Formula  Space group  Theory  Result
Al1 Pt2 Si1 Y1  P4/nmm  r2SCAN meta-GGA  stiffness coefficient c11 204 GPa; stiffness coefficient c12 104 GPa; stiffness coefficient c13 139 GPa; stiffness coefficient c33 219 GPa; stiffness coefficient c44 63.9 GPa; stiffness coefficient c66 10.5 GPa
Ca3Pd4Ga2  C2/m  r2SCAN meta-GGA  reflectivity (450 nm) 48 %; reflectivity (550 nm) 56 %; reflectivity (633 nm) 61 %; reflectivity (650 nm) 63 %
C12H18Co3N4O18  P-1  r2SCAN+U+rVV10 shifted to the HSE06 gap  threshold energy for direct absorption of 1 per micrometer 3.09 eV; calculated offset of the absorption onset above the band gap 0.06 eV; threshold energy for direct absorption of 10 per micrometer 3.29 eV; α at 589 nm (direct transitions only) 0.00 per μm; theoretical maximum power conversion efficiency of a 0.5 μm thick solar cell from direct absorption 3.5 %
Au1 Ga2 Pd6  Fmmm  r2SCAN meta-GGA  plasma frequency 5.87 eV; rms band velocity at the Fermi level 7.68 ×10⁵ m/s; bulk resistivity × electron mean free path 11.7 ×10⁻¹⁶ Ω m²; minimum unscreened plasma frequency 5.49 eV; maximum plasma energy ħω_p 6.36 eV; resistivity–mean free path product along the best axis 10.5 ×10⁻¹⁶ Ω m²
O4 Sb1 Tl1  Cmmm  HSE06 hybrid DFT  calculated band-gap energy 1.2 eV
gamma-MnO(OH)  P21/c  r2SCAN+U shifted to the HSE06 gap  threshold energy for direct absorption of 1 per micrometer 3.34 eV; calculated offset of the absorption onset above the band gap 0.10 eV; threshold energy for direct absorption of 10 per micrometer 3.52 eV; α at 589 nm (direct transitions only) 0.00 per μm; theoretical maximum power conversion efficiency of a 0.5 μm thick solar cell from direct absorption 2.1 %
C12H19NO2  Cc  HSE06 hybrid DFT  calculated Eg^dir 6.35 eV; calculated E_gap with SO coupling 6.35 eV
As2 La6 P3 Sb1  C2/m  r2SCAN+rVV10  stiffness coefficient c46 -8.9 GPa
Fr1 I3 K2  P-3m1  r2SCAN+rVV10 shifted to the HSE06 gap  long-wavelength index of refraction 1.73; high-frequency dielectric constant 3.00; 589 nm refractive index 1.77; long-wavelength Δn 0.009; birefringence Δn at 589 nm 0.011; Abbe number 27
Li3 Mn1 O6 Pt1  C2  r2SCAN meta-GGA  mean local plus induced spin moment per Mn atom 2.94 μB; mean local plus induced spin moment per Pt atom 0.83 μB
F8 Ir1 Pb2  C2/m  r2SCAN shifted to the HSE06 gap  n (E ∥ b, λ = 589 nm) 1.68; n(589 nm) for E ⊥ bc 1.69; refractive index n in the crystallographic c direction at λ = 589 nm 1.77
Al3 Nb12 W1  Pmmm  r2SCAN meta-GGA  mean Bader atomic volume of niobium 17.5 Å^3; mean Bader atomic volume of tungsten 21.9 Å^3; mean Bader atomic volume of aluminum 15.9 Å^3